CoNiTa4 (P4/nmm), 2 + 2 superlattice by PBE => calculated bandgap energy 0.00 eV
GaSe, sheet, two layers, turned 180°, Se over a hollow by HSE06 => calculated bandgap energy 2.46 eV